1. α-cristobalite SiO2(101) with 4.9 single silanols per nm², band of the O-H stretch of OH bonded to Si (one mode per cell) at the reacting site after the step O-HfCl3* + H2 → O-HfHCl2* + HCl (earlier: HfCl4 binds at O-H and loses Cl as HCl), 1.6 nm² cell: HSE06-D3(BJ) (remark: the product may have lower forms) average length of the bonds undergoing the stretching vibration 0.959 Å